Simulation summary

In2Sr3P4 (space group Pnnm) by r²SCAN+rVV10 => κ_L along the highest-κ direction at 300 K (r2SCAN, BTE) 4.70 W/m·K